DFT results

crystal & space group & case & functional & remark & net spin on all the Cl atoms [electrons] & net spin on all the O atoms [electrons] & net spin on all the Sc atoms [electrons] & net spin on all the Zr atoms [electrons] \\
\hline
monoclinic ZrO2 & P21/c & Cl on O's site next to Sc on Zr's site, charge +1, spin 1/2, on the O site with 3 Zr at a mean 2.09 Å, about C1 symmetry & DD-PBE0 on HSE06 geometries & this charge is never the stable one & 0.12 & 0.89 & -0.01 & -0.01 \\